First-principles data

At the r²SCAN with HSE06 band edges level, NiSb on diamond(001) (remark: this method failed its lab check) shows a φ_Bn of 4.60 eV and a φ_Bp of 0.69 eV.